## Zn2Cd2MgO5 (space group I-4m2), -1.6% biaxial strain in the (001) plane
PBEsol results
strong optical absorption onset E_onset at 10 μm⁻¹: 2.136 eV
reflectivity at 589 nm: 14.46 %
refractive index at a wavelength of 589 nm: 2.097
k at 589 nm: 0.463
refractive index at a wavelength of 193 nm: 2.020
k at 193 nm: 0.602